We ran r2SCAN meta-GGA on MgZn3O4 in I-42m and found that its E<sub>f</sub> is -1.9 eV per atom.
When yttrium manganese phosphide (Y<sub>2</sub>Mn<sub>3</sub>P<sub>4</sub>) in C2/m is calculated with r²SCAN+rVV10, the maximum local magnetic moment is 3.77 Bohr magnetons, the magnetization is 0.00 T, the abs(P(E<sub>F</sub>)) is 0.00 % and the FM stabilisation energy against the most favourable competing order is -244 meV per magnetic atom.
When iron silver germanide (Fe<sub>2</sub>AgGe) in I4/mmm is calculated with r2SCAN meta-GGA, the volume is 15 Å³ per atom.
We ran r²SCAN+rVV10 on CuY<sub>3</sub>As<sub>2</sub>O<sub>2</sub> in Pnma and found that its E<sub>f</sub> is -2.4 eV per atom.
We ran r2SCAN meta-GGA on copper gold germanide (Cu<sub>2</sub>AuGe) in Pmmn and found that its E<sub>f</sub> is 0.1 eV per atom.
We ran r2SCAN meta-GGA on Th<sub>2</sub>InFeAsO<sub>5</sub> in P2<sub>1</sub>/m and found that its maximum local magnetic moment is 2.93 Bohr magnetons, its magnetization is 0.00 T, its abs(P(E<sub>F</sub>)) is 0.00 % and its FM stabilisation energy against the most favourable competing order is -152 meV per magnetic atom.
When palladium niobium oxide (PdNbO<sub>4</sub>) in P2/c is calculated with r2SCAN meta-GGA, the E<sub>f</sub> is -1.8 eV per atom.
We ran r2SCAN meta-GGA on the (310) face of CeSiC<sub>2</sub> in I-42d and found that its E<sub>surf</sub> is 1.4 J m⁻².